Computed values

Rb2Pd3Se4 [Fmmm] | r2SCAN+D3(BJ) | calculated smallest direct gap: 1.094 eV
Nb2Ru [P4/mmm] | HISS | calculated band gap: 0.00 eV
thallium(I) orthovanadate [Imm2], [100] axis strained uniaxially by -1.5% | MACE-MPA-0 (machine-learned potential) | volume: 22.1 Å³ per atom
zinc metasilicate [Amm2] | PBE0+SOC (remark: without LO-TO splitting) | top optical phonon: 1011 cm⁻¹
LiAg2NbSe2S2 [P2] | vdW-DF3-opt1 | volume: 26.9 Å³ per atom
ZrNi6Si4 [P-6m2] | PET-OMat-S (machine-learned potential) | shear modulus (Hill average): 77.90 GPa | Young's modulus (Hill average): 204.7 GPa | elastic constant C11: 273.4 GPa | elastic constant C12: 139.2 GPa | elastic constant C13: 135.6 GPa | elastic constant C33: 281.9 GPa
SrMg2N2 [P-3m1], +2% isotropic strain within the (0001) plane | PET-OMAD-S+D3(BJ) (machine-learned potential) | energy relative to the unstrained cell: 7.587 meV/atom | mean in-plane stress, positive in tension: 4.195 GPa
Nb6Pt3CuNi2 [C2/m] | PBEsol | energy of formation: -0.40 eV per atom